Simulation summary

When neutral Zr(Mg) in MgZrPdZn (F-43m) (32 atoms/cell) is calculated with r²SCAN (remark: doubtful: the average over energy may be far from the value at the Fermi level itself, and can even change the other way), the density of states within about 0.4 eV of the Fermi level is 0.456 states/eV per atom. When Sn2SSe3 (Cm) is calculated with LDA (remark: doubtful), the mean electron mass is 0.57 electron masses. We ran r²SCAN on a (110)-oriented surface of Ba2LaAu (P4mm) (11.1 Å thin film) and found that its calculated band gap is 0.0 eV. We ran r²SCAN on a (010)-oriented surface of Ca3Pt4Ga2 (C2/m) (8.5 Å thin film) and found that its surface energy is 1.1 J/m². We ran TASK on Ti(Sc) in ScPdNiGa (F-43m) (substitution level 1/8) and found that its density of states within about 0.4 eV of the Fermi level is 0.537 states/eV per atom. We ran AM05 on Sr2ZnHg2Al (P-6m2) and found that its volume is 26 Å³ per atom. We ran MACE-MPA-0 (machine-learned potential) on Zn(Si) in β-yttrium disilicate (C2/m) (substitution level 1/6) and found that its substitution energy is 8.4 eV. When Si(V) in paramontroseite vanadium dioxide (substitution level 1/8) is calculated with r²SCAN, the lattice constant a is 9.187 Å, the lattice constant b is 2.825 Å, the lattice constant c is 4.767 Å, the mean distance from the doped site to its 6 nearest neighbours is 1.796 Å and the change in volume per atom is -2.276 %. When a (010)-oriented surface of ordered PbSe0.5Te0.5 (Pmn21) (12.6 Å thin film) is calculated with HSEsol (remark: doubtful: the cell's symmetry or starting geometry may have kept it from a lower structure), the ionization potential is 4.8 eV. When a film, in (100) orientation, of Hf2Co2In (thickness t ≈ 7 Å (ordered-cell indices)) is calculated with HSE06, the density of states within about 0.2 eV of the Fermi level is 0.502 states/eV per atom. When the (110) surface of Heusler ZrNi2In (Fm-3m) (6.6 Å film) is calculated with vdW-DF-C09, the work function is 3.8 eV. We ran HSE06 on Te(Cl) (18-fold site) in Ba7F12Cl2 (P-6) (substitution level 1/4) and found that its calculated widest gap near the Fermi level is 3.979 eV, its calculated gap between filled and empty levels is 1.190 eV, its net spin moment of the cell is 1 μB and its largest spin moment on one atom is 0.750 μB. We ran PBEsol on a neutral O vacancy (site 5 of 5) in H2CuSeO5 (P-1) (36-atom cell) (remark: doubtful) and found that its net spin moment of the cell is 4 μB. We ran LDA on neutral Al(i) in LaAl2Si2 (P-3m1) (supercell size: 45 atoms, reference: pure elements) (remark: doubtful: it includes the strain energy of another functional's geometry) and found that its defect formation energy is 0.5 eV. We ran GAM on CdSnO3 (cadmium metastannate) (R3c) and found that its hole mass (harmonic mean over directions) is 2.406 m_e. When CsK2At3 (P-3m1) is calculated with PET-MAD-S 1.6+D3(BJ) (machine-learned potential), the elastic constant C44 is 8.12 GPa, the Poisson's ratio (Hill average) is 0.375, the longitudinal speed of sound in a polycrystal is 1.829 km/s, the transverse speed of sound in a polycrystal is 0.817 km/s and the elastic Debye temperature is 73.33 K. We ran PET-OMat-S (machine-learned potential) on MgTl2SiTe3Se (Cm) and found that its shear modulus (Hill average) is 9.12 GPa, its Young's modulus (Hill average) is 23.08 GPa, its highest zone-centre vibration of the computed cell is 371.8 cm⁻¹, its energy of mixing from MgTl2SiTe4 and MgTl2SiSe4 in the I-42m structure is 1.339 meV/atom, its Poisson's ratio (Hill average) is 0.265 and its longitudinal speed of sound in a polycrystal is 2.188 km/s. When the (0001) surface of Pt3Au2 (R-3m) (11.6 Å film) is calculated with TASK, the work function is 5.8 eV. We ran LAK on InAlPSb (P3m1) and found that its mean electron mass is 0.13 electron masses. When a (100)-oriented surface of Cs3H2F (I4/mmm) (10.8 Å thin film) is calculated with r²SCAN, the ionization potential is 2.9 eV. We ran r²SCAN on RbTlIn2I2Cl2 (P2/m) (remark: doubtful) and found that its hole mass (harmonic mean over directions) is 0.409 m_e. We ran HSE06 on the (0001) surface of Mg6In8Ga (R-3) (12.2 Å film) and found that its calculated band gap is 0.0 eV. We ran PET-OMAD-S (machine-learned potential) on TiWGe2Si2 (F222) and found that its shear modulus (Hill average) is 106.4 GPa, its Young's modulus (Hill average) is 262.2 GPa, its Poisson's ratio (Hill average) is 0.232, its longitudinal speed of sound in a polycrystal is 6.028 km/s, its transverse speed of sound in a polycrystal is 3.562 km/s and its elastic Debye temperature is 484.1 K. We ran PBEsol on a (001)-oriented surface of Sc2Mo2C3 (C2/m) (10.3 Å thin film) and found that its density of states within about 0.2 eV of the Fermi level is 0.600 states/eV per atom.